[HSE06] threefold-coordinated Ge (three Ge neighbours) with added OH, close to the interface of Al₂O₃ on Ge(001), 0.3 Å into the Ge from interface 1, the upper (001) face of Ge against Al2O3 (remark: one site in one model; shallow levels aren't counted; a lower structure may be missing; the passivant also bonds to other atoms; includes a wider rearrangement of the stack): Fermi-level-independent charge state within the band gap of Ge = 0.00 e